* zinc-blende AlSb, Er replacing Al (Er_Al): DD-RSH-CAM closest erbium–antimony distance, charge state 0 2.90 Å, Er off-site displacement, q = 0 0.23 Å